DFT results

Crystal  Space group  Case  Theory  Remark  Result
α-GaN  -  Ar at an interstitial site, in the lowest-lying minimum on its diffusion path  DFT-HSE06  not checked against measurements  relaxation volume ΔV_rel of the 0 charge state 21.2 Å3
alpha-Al₂O₃  -  O-site vacancy neighboring N substituting for O, most favourable atomic arrangement for each defect charge  DD-r²SCAN  not checked against measurements  relaxation volume ΔV_rel of the 0 charge state 2.6 Å3
Ge-I  -  F at an interstitial site, in the lowest-lying minimum on its diffusion path  DFT-r2SCAN  this method missed its lab check  relaxation volume in charge state -1 with the Fermi level at the valence band maximum 6.2 Å3; Ω_rel for q = -1 with E_F at the conduction-band minimum -1.2 Å3
RhSi  Pnma  Rh-site vacancy  DFT-r2SCAN  -  point-defect relaxation volume from a 96-site supercell calculation -4.2 Å3
RuSi  Pm3̄m  F at an interstitial site  DFT-r2SCAN  a host atom left its site as it relaxed  point-defect relaxation volume from a 216-site supercell calculation 16.4 Å3; separation between the defect atom and its nearest Si neighbour 1.57 Å; Bader charge of the F defect atom -0.97 e
monoclinic ZrO2  P21/c  Ta on Zr's site, in its lowest form at each charge  DD-r²SCAN  not checked against measurements  relaxation volume ΔV_rel of the 0 charge state -1.8 Å3
β-Si₃N₄  -  S at an interstitial site, in the lowest-lying minimum on its diffusion path  DFT-HSE06  a rival form or path lies close; not checked against measurements  relaxation volume in charge state -2 with the Fermi level at the valence band maximum 2.8 Å3; Ω_rel for q = -2 with E_F at the conduction-band minimum -1.7 Å3
wurtzite AlN  P6₃mc  Os substituting for Al, most favourable atomic arrangement for each defect charge  DFT-r2SCAN  not checked against measurements  relaxation volume in charge state -1 with the Fermi level at the valence band maximum 6.3 Å3; Ω_rel for q = -1 with E_F at the conduction-band minimum -0.5 Å3; dE_f/dε_∥ ((001) biaxial strain, tension positive, charge state -1, E_F = E_VBM) -351 meV/%; strain derivative of the defect formation energy under uniaxial tension along [100], charge state -1, Fermi level at the VBM -125 meV/%
3C-SiC  F-43m  vacancy of C next to interstitial H, in its lowest form at each charge  DFT-r2SCAN  not checked against measurements  relaxation volume ΔV_rel of the 0 charge state 1.5 Å3; minimum dE_f/dε over defect orientations for biaxial tensile strain in the (001) plane, charge state 0 -98 meV/%; upper bound over defect orientations of the formation energy change per unit tensile biaxial strain in the (001) plane, defect charge 0 107 meV/%; rate of change of the formation energy with uniaxial-stress tensile strain along [110], q = 0, lowest value over orientations -52 meV/%; maximum ∂E_form/∂ε over orientations, uniaxial tension along [110] with lateral relaxation, charge state 0 142 meV/%
C  Fd3̄m  Mg substitutional neighboring an As substitutional, most favourable atomic arrangement for each defect charge  DFT-r2SCAN  -  relaxation volume in charge state -1 with the Fermi level at the valence band maximum 20.2 Å3; Ω_rel for q = -1 with E_F at the conduction-band minimum 19.3 Å3; dE_f/dε_∥ ((001) biaxial strain, tension positive, charge state -1, E_F = E_VBM) -1013 meV/%; strain derivative of the defect formation energy for uniaxial stress along [110] (tensile strain positive), charge state -1, E_F at the VBM, minimum over defect orientations -608 meV/%; max. dE_f/dε over orientations (uniaxial stress ∥ [110], tensile ε > 0, q = -1, E_F = E_VBM) -391 meV/%
c-Si  -  B substitutional neighboring an Al substitutional, most favourable atomic arrangement for each defect charge  DFT-HSE06  the pair may not be bound  relaxation volume in charge state -2 with the Fermi level at the valence band maximum -12.9 Å3; Ω_rel for q = -2 with E_F at the conduction-band minimum -7.2 Å3; dE_f/dε_∥ ((001) biaxial strain, tension positive, charge state -2, E_F = E_VBM) 100 meV/%; strain derivative of the defect formation energy for uniaxial stress along [110] (tensile strain positive), charge state -2, E_F at the VBM, minimum over defect orientations 44 meV/%; max. dE_f/dε over orientations (uniaxial stress ∥ [110], tensile ε > 0, q = -2, E_F = E_VBM) 50 meV/%
monoclinic HfO2  P21/c  Al on Hf's site next to interstitial Li, in its lowest form at each charge  DFT-HSE06  not checked against measurements  relaxation volume ΔV_rel of the 0 charge state -3.1 Å3; slope of the defect formation energy versus biaxial strain in the (001) plane (tensile positive) for charge state 0 146 meV/%; formation energy change per unit tensile strain under [100] uniaxial stress, defect charge 0 27 meV/%